Simulation summary

formula & system & method & remark & Bader charge of the reacting Cu atom at the transition state [e] & Bader charge of the reacting Co atom at the transition state [e] \\
\hline
bare Cu(111) & reaction CoCp2 → Co(C5H5)* + C5H5* (CoCp2 = bis(cyclopentadienyl)cobalt) at a full inhibitor layer of acetylacetone (enol) (bound by Hacac → C5H7O2* + ½ H2; 2.7 per nm²), less one molecule per cell,, 1.48 nm² cell & r2SCAN+rVV10 & an unconfirmed saddle; the inhibitors move aside, over an unknown barrier & 0.10 & 0.76 \\